Calculated properties

Task: estimate the binary-encounter-Bethe (BEB) theory on G0W0 levels//ωB97X-D3(BJ) result for gaseous PdBr (name: palladium monobromide) (remark: not checked against measurements).
Answer: total ionisation cross section σ_ion for 70 eV electrons 11.2 Å², total ionisation cross section σ_ion for 100 eV electrons 10.8 Å², total ionisation cross section σ_ion for 200 eV electrons 8.55 Å², total ionisation cross section σ_ion for 500 eV electrons 5.07 Å² and total ionisation cross section σ_ion for 1000 eV electrons 3.09 Å²

Q: What does binary-encounter-Bethe (BEB) theory on G0W0 levels//ωB97X-D3(BJ) give for gaseous P4 (name: tetraphosphorus) (remark: not checked against measurements)?
A: The total ionisation cross section σ_ion for 70 eV electrons is 15.1 Å², the total ionisation cross section σ_ion for 100 eV electrons is 13.7 Å², the total ionisation cross section σ_ion for 200 eV electrons is 9.87 Å², the total ionisation cross section σ_ion for 500 eV electrons is 5.37 Å² and the total ionisation cross section σ_ion for 1000 eV electrons is 3.15 Å².

Q: What does binary-encounter-Bethe (BEB) theory on G0W0 levels//ωB97X-D3(BJ) give for gaseous ZnEt2(thf) (name: diethyl(tetrahydrofuran)zinc) (remark: not checked against measurements)?
A: The total ionisation cross section σ_ion for 70 eV electrons is 28.0 Å², the total ionisation cross section σ_ion for 100 eV electrons is 27.6 Å², the total ionisation cross section σ_ion for 200 eV electrons is 22.6 Å², the total ionisation cross section σ_ion for 500 eV electrons is 13.7 Å² and the total ionisation cross section σ_ion for 1000 eV electrons is 8.50 Å².

Q: What does binary-encounter-Bethe (BEB) theory on G0W0 levels//ωB97X-D3(BJ) give for gaseous Rh(hfac) (name: (hexafluoroacetylacetonato)rhodium) (remark: not checked against measurements; a ground state's spin is unsure)?
A: The total ionisation cross section σ_ion for 70 eV electrons is 24.1 Å², the total ionisation cross section σ_ion for 100 eV electrons is 25.0 Å², the total ionisation cross section σ_ion for 200 eV electrons is 22.0 Å², the total ionisation cross section σ_ion for 500 eV electrons is 14.1 Å² and the total ionisation cross section σ_ion for 1000 eV electrons is 8.87 Å².

Q: What does binary-encounter-Bethe (BEB) theory on G0W0 levels//ωB97X-D3(BJ) give for gaseous Sn(hmds)(OH) (name: (bis(trimethylsilyl)amido)(hydroxo)tin) (remark: not checked against measurements)?
A: The total ionisation cross section σ_ion for 70 eV electrons is 35.1 Å², the total ionisation cross section σ_ion for 100 eV electrons is 33.6 Å², the total ionisation cross section σ_ion for 200 eV electrons is 26.0 Å², the total ionisation cross section σ_ion for 500 eV electrons is 14.9 Å² and the total ionisation cross section σ_ion for 1000 eV electrons is 8.96 Å².

Q: What does binary-encounter-Bethe (BEB) theory on G0W0 levels//ωB97X-D3(BJ) give for gaseous ZnH(SiH3) (name: hydrido(silyl)zinc) (remark: not checked against measurements)?
A: The total ionisation cross section σ_ion for 70 eV electrons is 8.24 Å², the total ionisation cross section σ_ion for 100 eV electrons is 7.87 Å², the total ionisation cross section σ_ion for 200 eV electrons is 6.34 Å², the total ionisation cross section σ_ion for 500 eV electrons is 3.96 Å² and the total ionisation cross section σ_ion for 1000 eV electrons is 2.52 Å².

Q: What does binary-encounter-Bethe (BEB) theory on G0W0 levels//ωB97X-D3(BJ) give for gaseous NiCl2(PH3) (name: dichloro(phosphine)nickel) (remark: not checked against measurements)?
A: The total ionisation cross section σ_ion for 70 eV electrons is 14.3 Å², the total ionisation cross section σ_ion for 100 eV electrons is 14.1 Å², the total ionisation cross section σ_ion for 200 eV electrons is 11.6 Å², the total ionisation cross section σ_ion for 500 eV electrons is 7.13 Å² and the total ionisation cross section σ_ion for 1000 eV electrons is 4.43 Å².

Task: estimate the binary-encounter-Bethe (BEB) theory on G0W0 levels//ωB97X-D3(BJ) result for gaseous Ge(CH2Ph)Cl3 (name: (benzyl)trichlorogermane) (remark: not checked against measurements).
Answer: total ionisation cross section σ_ion for 70 eV electrons 29.6 Å², total ionisation cross section σ_ion for 100 eV electrons 28.4 Å², total ionisation cross section σ_ion for 200 eV electrons 22.0 Å², total ionisation cross section σ_ion for 500 eV electrons 12.7 Å² and total ionisation cross section σ_ion for 1000 eV electrons 7.62 Å²

Q: What does binary-encounter-Bethe (BEB) theory on G0W0 levels//ωB97X-D3(BJ) give for gaseous GeMe3(OiPr) (name: isopropoxytrimethylgermane) (remark: not checked against measurements)?
A: The total ionisation cross section σ_ion for 70 eV electrons is 23.8 Å², the total ionisation cross section σ_ion for 100 eV electrons is 23.1 Å², the total ionisation cross section σ_ion for 200 eV electrons is 18.2 Å², the total ionisation cross section σ_ion for 500 eV electrons is 10.6 Å² and the total ionisation cross section σ_ion for 1000 eV electrons is 6.38 Å².

Q: What does binary-encounter-Bethe (BEB) theory on G0W0 levels//ωB97X-D3(BJ) give for gaseous SbPhCl2 (name: dichloro(phenyl)antimony) (remark: not checked against measurements)?
A: The total ionisation cross section σ_ion for 70 eV electrons is 25.2 Å², the total ionisation cross section σ_ion for 100 eV electrons is 24.0 Å², the total ionisation cross section σ_ion for 200 eV electrons is 18.4 Å², the total ionisation cross section σ_ion for 500 eV electrons is 10.6 Å² and the total ionisation cross section σ_ion for 1000 eV electrons is 6.33 Å².

Q: What does binary-encounter-Bethe (BEB) theory on G0W0 levels//ωB97X-D3(BJ) give for gaseous BFI (name: fluoroiodoboron) (remark: not checked against measurements)?
A: The total ionisation cross section σ_ion for 70 eV electrons is 8.06 Å², the total ionisation cross section σ_ion for 100 eV electrons is 7.65 Å², the total ionisation cross section σ_ion for 200 eV electrons is 5.91 Å², the total ionisation cross section σ_ion for 500 eV electrons is 3.43 Å² and the total ionisation cross section σ_ion for 1000 eV electrons is 2.08 Å².

Task: estimate the binary-encounter-Bethe (BEB) theory on G0W0 levels//ωB97X-D3(BJ) result for gaseous Sb2 (name: diantimony) (remark: not checked against measurements).
Answer: total ionisation cross section σ_ion for 70 eV electrons 10.5 Å², total ionisation cross section σ_ion for 100 eV electrons 9.24 Å², total ionisation cross section σ_ion for 200 eV electrons 6.34 Å², total ionisation cross section σ_ion for 500 eV electrons 3.33 Å² and total ionisation cross section σ_ion for 1000 eV electrons 1.93 Å²

Task: estimate the binary-encounter-Bethe (BEB) theory on G0W0 levels//ωB97X-D3(BJ) result for gaseous WCl5(NEt2) (name: pentachloro(diethylamido)tungsten) (remark: not checked against measurements).
Answer: total ionisation cross section σ_ion for 70 eV electrons 36.6 Å², total ionisation cross section σ_ion for 100 eV electrons 35.1 Å², total ionisation cross section σ_ion for 200 eV electrons 27.3 Å², total ionisation cross section σ_ion for 500 eV electrons 15.7 Å² and total ionisation cross section σ_ion for 1000 eV electrons 9.47 Å²

Task: estimate the binary-encounter-Bethe (BEB) theory on G0W0 levels//ωB97X-D3(BJ) result for gaseous CClBrI2 (name: bromochlorodiiodomethane) (remark: not checked against measurements).
Answer: total ionisation cross section σ_ion for 70 eV electrons 20.2 Å², total ionisation cross section σ_ion for 100 eV electrons 18.7 Å², total ionisation cross section σ_ion for 200 eV electrons 13.9 Å², total ionisation cross section σ_ion for 500 eV electrons 7.68 Å² and total ionisation cross section σ_ion for 1000 eV electrons 4.55 Å²

Task: estimate the binary-encounter-Bethe (BEB) theory on G0W0 levels//ωB97X-D3(BJ) result for gaseous CuH(acac) (name: (acetylacetonato)hydridocopper) (remark: not checked against measurements).
Answer: total ionisation cross section σ_ion for 70 eV electrons 18.0 Å², total ionisation cross section σ_ion for 100 eV electrons 18.4 Å², total ionisation cross section σ_ion for 200 eV electrons 15.8 Å², total ionisation cross section σ_ion for 500 eV electrons 10.1 Å² and total ionisation cross section σ_ion for 1000 eV electrons 6.37 Å²

Task: estimate the binary-encounter-Bethe (BEB) theory on G0W0 levels//ωB97X-D3(BJ) result for gaseous C2HCl3 (name: trichloroethylene) (remark: not checked against measurements).
Answer: total ionisation cross section σ_ion for 70 eV electrons 14.1 Å², total ionisation cross section σ_ion for 100 eV electrons 13.6 Å², total ionisation cross section σ_ion for 200 eV electrons 10.6 Å², total ionisation cross section σ_ion for 500 eV electrons 6.08 Å² and total ionisation cross section σ_ion for 1000 eV electrons 3.65 Å²

Task: estimate the binary-encounter-Bethe (BEB) theory on G0W0 levels//ωB97X-D3(BJ) result for gaseous Mg(OEt)2 (name: diethoxomagnesium) (remark: not checked against measurements).
Answer: total ionisation cross section σ_ion for 70 eV electrons 18.5 Å², total ionisation cross section σ_ion for 100 eV electrons 18.1 Å², total ionisation cross section σ_ion for 200 eV electrons 14.4 Å², total ionisation cross section σ_ion for 500 eV electrons 8.52 Å² and total ionisation cross section σ_ion for 1000 eV electrons 5.17 Å²

Task: estimate the binary-encounter-Bethe (BEB) theory on G0W0 levels//ωB97X-D3(BJ) result for gaseous SeMe(OSiMe3) (name: methyl(trimethylsiloxo)selenium) (remark: not checked against measurements).
Answer: total ionisation cross section σ_ion for 70 eV electrons 22.2 Å², total ionisation cross section σ_ion for 100 eV electrons 21.3 Å², total ionisation cross section σ_ion for 200 eV electrons 16.6 Å², total ionisation cross section σ_ion for 500 eV electrons 9.56 Å² and total ionisation cross section σ_ion for 1000 eV electrons 5.75 Å²

Task: estimate the binary-encounter-Bethe (BEB) theory on G0W0 levels//ωB97X-D3(BJ) result for gaseous WH2F (name: fluorodihydridotungsten) (remark: not checked against measurements).
Answer: total ionisation cross section σ_ion for 70 eV electrons 7.85 Å², total ionisation cross section σ_ion for 100 eV electrons 7.67 Å², total ionisation cross section σ_ion for 200 eV electrons 6.21 Å², total ionisation cross section σ_ion for 500 eV electrons 3.74 Å² and total ionisation cross section σ_ion for 1000 eV electrons 2.30 Å²

Q: What does binary-encounter-Bethe (BEB) theory on G0W0 levels//ωB97X-D3(BJ) give for gaseous Te2 (name: ditellurium) (remark: not checked against measurements)?
A: The total ionisation cross section σ_ion for 70 eV electrons is 11.3 Å², the total ionisation cross section σ_ion for 100 eV electrons is 9.99 Å², the total ionisation cross section σ_ion for 200 eV electrons is 6.97 Å², the total ionisation cross section σ_ion for 500 eV electrons is 3.71 Å² and the total ionisation cross section σ_ion for 1000 eV electrons is 2.16 Å².

Q: What does binary-encounter-Bethe (BEB) theory on G0W0 levels//ωB97X-D3(BJ) give for gaseous GeCl3(NEtMe) (name: trichloro(ethylmethylamino)germane) (remark: not checked against measurements)?
A: The total ionisation cross section σ_ion for 70 eV electrons is 24.0 Å², the total ionisation cross section σ_ion for 100 eV electrons is 23.1 Å², the total ionisation cross section σ_ion for 200 eV electrons is 18.0 Å², the total ionisation cross section σ_ion for 500 eV electrons is 10.4 Å² and the total ionisation cross section σ_ion for 1000 eV electrons is 6.22 Å².

Q: What does binary-encounter-Bethe (BEB) theory on G0W0 levels//ωB97X-D3(BJ) give for gaseous dmamp (name: 1-dimethylamino-2-methyl-2-propoxyl radical) (remark: not checked against measurements)?
A: The total ionisation cross section σ_ion for 70 eV electrons is 21.4 Å², the total ionisation cross section σ_ion for 100 eV electrons is 21.0 Å², the total ionisation cross section σ_ion for 200 eV electrons is 16.8 Å², the total ionisation cross section σ_ion for 500 eV electrons is 9.93 Å² and the total ionisation cross section σ_ion for 1000 eV electrons is 6.03 Å².

Task: estimate the binary-encounter-Bethe (BEB) theory on Hartree-Fock orbitals with an ωB97M-V threshold result for gaseous MgCp(OSiMe3) (name: (cyclopentadienyl)(trimethylsiloxo)magnesium) (remark: not checked against measurements).
Answer: total ionisation cross section σ_ion for 70 eV electrons 26.1 Å², total ionisation cross section σ_ion for 100 eV electrons 25.3 Å², total ionisation cross section σ_ion for 200 eV electrons 19.9 Å², total ionisation cross section σ_ion for 500 eV electrons 11.6 Å² and total ionisation cross section σ_ion for 1000 eV electrons 7.01 Å²

Q: What does binary-encounter-Bethe (BEB) theory on G0W0 levels//ωB97X-D3(BJ) give for gaseous AlMe3(NCMe) (name: (acetonitrile)trimethylaluminium) (remark: not checked against measurements)?
A: The total ionisation cross section σ_ion for 70 eV electrons is 20.5 Å², the total ionisation cross section σ_ion for 100 eV electrons is 19.6 Å², the total ionisation cross section σ_ion for 200 eV electrons is 15.2 Å², the total ionisation cross section σ_ion for 500 eV electrons is 8.71 Å² and the total ionisation cross section σ_ion for 1000 eV electrons is 5.23 Å².